Simulation summary

| Compound | Case | Theory | Remark | Electromechanical coupling kt² [%] |
|---|---|---|---|---|
| wz-Al$_{0.75}$Sc$_{0.25}$N with a cation-site La concentration of 8.33% | σ = 0, single SQS configuration, Al$_{32}$Sc$_{12}$La$_4$N$_{48}$ | HSE06 | the same calculation in r2SCAN+rVV10 missed its lab check | 15.1 |
| wurtzite ZnO with Mg on 50% of the cation sites | stress-free, one quasi-random Zn24Mg24O48 cell | PBEsol | not checked against measurements | 14.4 |
| Ga-La co-doped wurtzite AlN with 4.17% Ga and 4.17% La on the cation sites | σ = 0, single SQS configuration, Al$_{44}$Ga$_2$La$_2$N$_{48}$ | PBEsol | the same calculation in r2SCAN+rVV10 missed its lab check | 7.1 |
| wurtzite Al0.67Sc0.33N with La on 16.7% of the cation sites | stress-free, one quasi-random Al24Sc16La8N48 cell | PBEsol | the same calculation in r2SCAN+rVV10 missed its lab check | 15.3 |
| wurtzite AlN with Ca on 25% of the cation sites and Si on 25% of the cation sites | stress-free, one quasi-random Al24Ca12Si12N48 cell | r²SCAN+rVV10 | this method missed its lab check; functionals disagree widely | 3.3 |
| w-AlN:Y with Y at 16.7% of cation sites, filling adjacent (0001) cation layers successively | Al$_{40}$Y$_8$N$_{48}$ supercell, cell shape and volume relaxed to zero stress | PBEsol | the same calculation in r2SCAN+rVV10 missed its lab check | 6.8 |
| wurtzite GaN with In on 25% of the cation sites | stress-free, one quasi-random Ga36In12N48 cell | LDA | not checked against measurements | 2.4 |
| wz-Al$_{0.67}$Sc$_{0.33}$N with a cation-site Y concentration of 16.7% | (0001) thin film under +3% biaxial strain, one quasirandom Al$_{24}$Sc$_{16}$Y$_8$N$_{48}$ supercell | r2SCAN | the same calculation in r2SCAN+rVV10 missed its lab check | 36.6 |
| wurtzite AlN with Gd on 33.3% of the cation sites | (0001) film at +2% biaxial strain, one quasi-random Al32Gd16N48 cell | PBEsol | the same calculation in r2SCAN+rVV10 missed its lab check | 16.1 |
| wz-Al$_{0.75}$Sc$_{0.25}$N with a cation-site Ga concentration of 25% | σ = 0, single SQS configuration, Al$_{24}$Sc$_{12}$Ga$_{12}$N$_{48}$ | r2SCAN | the same calculation in r2SCAN+rVV10 missed its lab check | 10.7 |
| wurtzite AlN with Mg on 16.7% of the cation sites and Hf on 16.7% of the cation sites | (0001) film at +1% biaxial strain, one quasi-random Al32Mg8Hf8N48 cell | LDA | the same calculation in r2SCAN+rVV10 missed its lab check | 28.5 |
| wurtzite AlN with Sc on 50% of the cation sites | (0001) film at -2% biaxial strain, one quasi-random Al24Sc24N48 cell | r²SCAN+rVV10 | this method missed its lab check | 27.9 |
| wz-AlN with O impurities on 6.25% of anion lattice sites, compensated by vacancies on 2.08% of cation lattice sites | (0001)-oriented layer strained -1% along both in-plane axes, Al$_{47}$N$_{45}$O$_3$ cell | r2SCAN | the same calculation in r2SCAN+rVV10 missed its lab check | 4.8 |
| wurtzite Al$_{0.75}$Sc$_{0.25}$N co-doped with Si on 8.33% of cation sites and C on 8.33% of anion sites | σ = 0, single SQS configuration, Al$_{32}$Sc$_{12}$Si$_4$C$_4$N$_{44}$ | r²SCAN+rVV10 | this method missed its lab check | 17.4 |
| wz-GaN with a cation-site Nd concentration of 8.33% | σ = 0, single SQS configuration, Ga$_{44}$Nd$_4$N$_{48}$ | HSE06 | not checked against measurements | 2.6 |
| wz-AlN with a cation-site Sc concentration of 25% | σ = 0, single SQS configuration, Al$_{36}$Sc$_{12}$N$_{48}$ | r²SCAN+rVV10 | this method missed its lab check | 16.1 |